[r2SCAN] Rh-Pd-Zn compound RhPdZn2 (space group P4/mmm): energy to give off solid Zn = 1.02 eV per Zn atom, mass that the first step gives off as Zn = 28.8 %